Simulation summary

- reduced-density amorphous InGaZnO₄ (ρ = 5.53 g cm⁻³), In atom (bonded to 5 O; to 6 O without the defect; 2.58 Å from the defect) at an O vacancy holding one H (charge -1; as H on metal; the missing O was bonded to 2 In, 1 Ga and 1 Zn; nearest metals Zn at 1.9 Å, Ga at 2.0 Å, In at 2.6 Å, In at 2.8 Å and Ga at 3.2 Å): r2SCAN meta-GGA (remark: not checked against measurements; a learned potential made the glass; metals trap two of the electrons, and in HSE06 such forms are almost never as stable as charge +1; without the cell's charged background, about 0.2 eV higher per unit of positive charge; with the core hole its sign may differ) initial-state In 1s binding-energy shift (relative to its element's mean in the defect-free film) 0.41 eV, initial-state In 1s binding-energy shift (relative to the same atom without the defect) 0.23 eV